PBEsol run on GdZn2Al2 in I4/mmm, no. 139 finished: transverse acoustic velocity vT in polycrystalline form = 2.955 km/s, θD^el = 371.8 K
r²SCAN run on V3CN2 in Ima2, on the lattice of Ta3CN2 finished: theoretical band gap Eg = 0.00 eV